Simulation summary

With PET-OMAD-S (machine-learned potential), we obtain for a neutral vacant S site (site 1 of 7) in NbW3S7Se (space group Pm, no. 6) (24-atom supercell, elemental reference states) (remark: doubtful: it includes the strain energy of another functional's geometry) a defect formation enthalpy ΔHf of 3.41 eV.